According to r2SCAN, V5B6 [Cmmm] has a calculated E_gap of 0.00 eV.
According to r²SCAN+rVV10 with HSE06 band edges, a cubic ZnSe(110)/orthorhombic PbZrO3(001) heterostructure has a barrier height for holes going from the film to the substrate of 1.32 eV and a barrier height for electrons going from the substrate to the film of 0.132 eV.
According to r²SCAN+rVV10 with HSE06 band edges, WSTe on ZrS2 (remark: unreliable, as it has next to no gap) has a barrier height for electrons going from the bottom layer to the top layer of 1.45 eV.
At the r²SCAN+rVV10 level, Cu3Au(111) on top of Ta2O5(111) shows an interfacial separation of 1.89 Å.
According to r²SCAN+rVV10 with HSE06 band edges, C2/c CaAl4O7(11-1) on F-43m InSb(110) has a barrier height for holes going from the film to the substrate of -3.28 eV and a barrier height for electrons going from the substrate to the film of 2.51 eV.
According to r²SCAN+rVV10, fcc Ag(100) on a monoclinic Y2SiO5(10-1) substrate (remark: this method failed a lab check: work of separation) has an ideal work of separation (W_sep) of 0.690 J/m^2.
At the r²SCAN+rVV10 with HSE06 band edges level, a cubic BaS(100)/orthorhombic GeSe(100) heterostructure shows a barrier height for holes going from the film to the substrate of -1.07 eV and a barrier height for electrons going from the substrate to the film of 0.668 eV.
At the r²SCAN+rVV10 level, bcc W(100) on a cubic HfN(100) substrate, lattice match 2 shows an ideal work of separation (W_sep) of 3.23 J/m^2, a shortest nearest-neighbour distance across the interface of 2.47 Å and a Φ(film) − Φ(substrate) of 2.01 eV.
According to r²SCAN+rVV10, tetragonal CuAl2(211) on a cubic GaP(110) substrate, lattice match 2 has a shortest nearest-neighbour distance across the interface of 2.34 Å and a dipole-induced potential shift at the interface of -0.573 eV.
At the HSE06+SOC level, the InxGa1−xAs (x = 0.4375)–In0.125Al0.875As0.6875Sb0.3125 heterointerface, strained to In0.875Al0.125As (001) shows a barrier height for electrons going from the first layer to the second layer of 0.937 eV, a barrier height for holes going from the first layer to the second layer of 0.156 eV, a calculated band gap of the first layer of 0.304 eV and a calculated band gap of the second layer of 1.40 eV.
At the r2SCAN level, the hexagonal Hf2BSb(10-11) surface [P6_3/mmc, hexagonal] shows a surface energy γ of 1.72 J/m^2.
At the r²SCAN+rVV10 level, hexagonal MoS2(0001) on a hexagonal Al5C3N(0001) substrate shows an ideal work of separation (W_sep) of 0.774 J/m^2, a shortest nearest-neighbour distance across the interface of 2.59 Å and a dipole-induced potential shift at the interface of 0.856 eV.
At the a dielectric-dependent hybrid+SOC level, the KNbO3–BaxCa1−xTiO3 (x = 0.5) heterointerface, strained to KNbO3 (001) shows a barrier height for holes going from the first layer to the second layer of -0.110 eV, a calculated band gap of the first layer of 2.89 eV and a calculated band gap of the second layer of 3.29 eV.
At the r²SCAN+rVV10 level, cubic ZnSe(110) on an α-SrBr2(001) substrate shows an ideal work of separation (W_sep) of 0.336 J/m^2, a shortest nearest-neighbour distance across the interface of 2.44 Å and a dipole-induced potential shift at the interface of 0.00146 eV.
At the r²SCAN+rVV10 with HSE06 band edges level, I-43d Bi4Si3O12(100) on Pmc21 AlInN2(010) [wurtzite (10-10)] shows a barrier height for holes going from the film to the substrate of -0.732 eV and a barrier height for electrons going from the substrate to the film of 1.59 eV.
According to r²SCAN+rVV10, rock-salt KH(100) on a cubic Sc2O3(110) substrate has an ideal work of separation (W_sep) of 0.792 J/m^2, a shortest nearest-neighbour distance across the interface of 2.06 Å and a dipole-induced potential shift at the interface of -1.30 eV.
According to a dielectric-dependent hybrid+SOC, the β-(AlxGa1−x)2O3 (x = 0.25)–β-Al1.25In0.5Ga0.25O3 heterointerface, strained to β-Al1.25In0.5Ga0.25O3 (−201) (remark: this method failed a lab check: barrier for holes) has a barrier height for holes going from the first layer to the second layer of -0.0388 eV.
At the r2SCAN level, orthorhombic SiO2 [Pna2_1, orthorhombic] shows a ΔHf of -3.02 eV atom⁻¹. In experiments on SiO2 (phase not stated), the formation enthalpy is -911 kJ/mol (298 K, crystalline).
At the r²SCAN+rVV10 level, P63/mmc Ta2AlC(0001) on Pmc21 AlGaN2(010) [wurtzite (10-10)] (remark: this method failed a lab check: work of separation) shows an ideal work of separation (W_sep) of 3.97 J/m^2.
At the r²SCAN+rVV10 with HSE06 band edges level, Fm-3m Au(111) on P42/mnm TiO2(110) (remark: this method failed a lab check: a barrier's change between two metals on one substrate) shows a Schottky barrier Φn of 0.576 eV and a Schottky barrier Φp of 2.80 eV. In the lab, Au on TiO2 shows a Schottky barrier for electrons of 1.1 eV (approximate).
At the r2SCAN level, CoNi3Si8 [P4/mmm] shows a bulk modulus of 177 GPa.
At the r²SCAN+rVV10 level, tetragonal TaMoN(001) on a hexagonal BN(0001) substrate shows a shortest nearest-neighbour distance across the interface of 3.07 Å and a dipole-induced potential shift at the interface of 0.545 eV.
At the r2SCAN level, tetragonal Fe5Co4Al [P4/mmm, tetragonal] shows a ΔHf of -0.24 eV atom⁻¹.
According to r²SCAN+rVV10, marcasite-type CuSe2(010) on a SnSe(100) [Pnma] substrate has a shortest nearest-neighbour distance across the interface of 3.06 Å and a dipole-induced potential shift at the interface of 0.576 eV.
According to r²SCAN+rVV10, cubic RbCl(110) on a cubic InSb(110) substrate, lattice match 2 has an ideal work of separation (W_sep) of 0.449 J/m^2, a shortest nearest-neighbour distance across the interface of 2.78 Å and a dipole-induced potential shift at the interface of -1.54 eV.
At the r²SCAN+rVV10 with HSE06 band edges level, Fm-3m NaCl(100) on Fm-3m AgCl(100), fit 2 shows a barrier height for holes going from the film to the substrate of -1.50 eV and a barrier height for electrons going from the substrate to the film of 2.82 eV.
At the r²SCAN+rVV10 level, 4H-CdBr2(0001) [4H polytype] on an orthorhombic Pb3O4(110) substrate shows an ideal work of separation (W_sep) of 0.218 J/m^2, a shortest nearest-neighbour distance across the interface of 3.18 Å and a dipole-induced potential shift at the interface of 0.0201 eV.
According to r²SCAN+rVV10, R-3m KLaO2(10-14) on C2/m Zn2V2O7(021) has an ideal work of separation (W_sep) of 0.650 J/m^2, a shortest nearest-neighbour distance across the interface of 1.87 Å and a dipole-induced potential shift at the interface of -1.85 eV.
At the HSE06 level, beta-TeO3 (remark: or more) shows a minimum vertical separation between the two lowest conduction bands near the CBM (HSE06) of 3 eV.
At the PBEsol level, hexagonal Ho3Pt2Al4 [P-6, hexagonal] (remark: 4f moments left out) shows a magnetic moment per atom of 0.00 μB per atom.
At the r²SCAN with HSE06 band edges level, a CdTa/a-HfO2 gate stack (remark: a learned potential made the glass; doubtful) shows a Schottky barrier Φp of 4.20 eV.
According to r²SCAN+rVV10 with HSE06 band edges, a rhombohedral Al2O3(01-12)/antifluorite Na2Te(110) heterostructure has a barrier height for holes going from the film to the substrate of -3.02 eV and a barrier height for electrons going from the substrate to the film of 2.45 eV.